Simulation summary

1. SiC (P6$_{3}$mc), double Shockley-type stacking fault (DSSF) with Zhdanov notation (5,1) on (0001), 6H polytype, Zhdanov symbol read in the direction of the Si-terminated face: LDA on r2SCAN geometries step in an electron's potential energy across the fault (going towards the cation face) -0.004 eV
2. GaN (P63mc), I2 stacking fault on (0001): HSE06 on r2SCAN geometries step in an electron's potential energy across the fault (going towards the cation face) -0.205 eV
3. ZnTe (F-43m), CTB on (111), twin related by rotation about the plane normal, not by reflection: PBEsol on r2SCAN geometries step in an electron's potential energy across the fault (going towards the cation face) -0.011 eV
4. AlN (F-43m), CTB on (111), twin related by rotation about the plane normal, not by reflection: PBEsol on r2SCAN geometries step in an electron's potential energy across the fault (going towards the cation face) 0.240 eV
5. ZnO (P6$_{3}$mc), I2-type BSF on (0001), 3% compressive strain normal to the plane, including the work done against the constant normal stress: PBEsol on r2SCAN geometries step in an electron's potential energy across the fault (going towards the cation face) -0.205 eV
6. InP (P6$_{3}$mc), T2-type planar fault (I3) lying on (0001): HSE06 on r2SCAN geometries step in an electron's potential energy across the fault (going towards the cation face) -0.038 eV
7. ZnSe (F-43m), ISF lying in the (111) plane: LDA on r2SCAN geometries step in an electron's potential energy across the fault (going towards the cation face) 0.001 eV
8. CdS (P6$_{3}$mc), (0001) lamella of four cubic-stacked layers, both interfaces combined: PBEsol on r2SCAN geometries step in an electron's potential energy across the fault (going towards the cation face) -0.136 eV